Simulation summary

Ta diffusion along the (10-12)[1-210] symmetric tilt grain boundary in hcp Ru / r2SCAN (remark: this method missed its lab check) / E_m of the substitutional Ta–Ru vacancy pair along [1-210] 2.48 eV / E_m of the substitutional Ta–Ru vacancy pair along [10-1-1] 3.02 eV
Ta diffusion along the coincidence-site-lattice interface between Ru(0001) and Ti-terminated TiN(111), matched at 16:13 surface cells, rotated by 13.9°, TiN strained by 0.3% and 0.3% / r2SCAN (remark: this method missed its lab check; an idealized interface) / E_m of the substitutional Ta–Ru vacancy pair along [2-1-10] 2.59 eV / E_m of the substitutional Ta–Ru vacancy pair along [01-10] 2.59 eV